An ordered monolayer of the carboxylic acid C12H24O3 (R-COOH → RCOO* + ½ H2, R = 11-hydroxyundecyl) on pristine Co(0001) (4.76 molecules per nm², 1 per cell) was studied in rev-vdW-DF2 (remark: this kind of calculation missed its lab check; such tilts were far too large), where its chain tilt θt away from the perpendicular to the surface equals 34 °.